DFT results

- AlF6Gd (Fm-3m): PET-OMat corrected by r2SCAN, by heating in classical dynamics temperature of its mean structure's first change of symmetry in dynamics under a potential corrected by DFT 175 K